* In5N2As3 [Imm2]: DFT-PBEsol E_f 0.0 eV per atom
* HgSiPH [P3m1]: RPA@r2SCAN E_f 0.0 eV per atom
* HfAu2Zn [Fm-3m]: DFT-PBEsol E_f -0.5 eV per atom
* Mg5ZnO6 [P4/mmm]: MACE-MPA-0 (machine-learned potential) E_f -2.6 eV per atom
* In2BiSbSe4 [P2/m]: SOGGA E_f -0.3 eV per atom
* YAu2Ga3 [P6/mmm]: DFT-PBEsol E_f -0.5 eV per atom
* Al2SnS [I-42d]: DFT-PBEsol E_f -0.3 eV per atom
* Y2AuAg [Amm2]: BLYP (remark: doubtful: it includes the strain energy of another functional's geometry) E_f -0.7 eV per atom
* ordered Ba0.5Ca0.5AgZn [P-3m1]: r2SCAN+SOC E_f -0.3 eV per atom
* TiN2O6F2 [P-3]: r2SCAN+D3(BJ) E_f -0.9 eV per atom
* MnFe2In3 [Cmmm]: DFT-PBEsol E_f 0.3 eV per atom
* Ta5W [P4/mmm]: hybrid DFT (HSE06) E_f 0.0 eV per atom
* ordered Cs0.5Rb0.5YSe2 [P-6m2]: hybrid DFT (HSE06) E_f -2.0 eV per atom
* K4IBrCl2F4 [Amm2]: LAK (remark: doubtful: it includes the strain energy of another functional's geometry) E_f -2.1 eV per atom
* TaNbW2 [Fm-3m]: DFT (LDA) E_f -0.1 eV per atom
* ordered ZnS0.75Te0.25 [Amm2]: OFR2 E_f -0.7 eV per atom
* NiRhCu8 [P2/m]: DFT (LDA) (remark: doubtful: it includes the strain energy of another functional's geometry) E_f 0.0 eV per atom
* Ti3MoW2Ge2Si [Amm2]: r2SCAN-L E_f -0.4 eV per atom
* MgPd2Ag [Fm-3m]: optB88-vdW (remark: doubtful: it includes the strain energy of another functional's geometry) E_f -0.4 eV per atom
* ScTi5 [P-62m]: r2SCAN+SOC E_f 0.0 eV per atom
* ordered Sc2Te0.5Se2.5 [C2]: OFR2 E_f -1.7 eV per atom
* Ti3Ir2ZnGaAl2 [Amm2]: SevenNet-l3i5 (machine-learned potential) E_f -0.7 eV per atom
* MgYAu2Zn2 [P-3m1]: DFT (r2SCAN) E_f -0.6 eV per atom
* Ta5WLi4 [Cmmm]: MACE-MPA-0 (machine-learned potential) (remark: doubtful: it relaxed to a cell whose proportions differ from the given one's by over 8%) E_f 0.3 eV per atom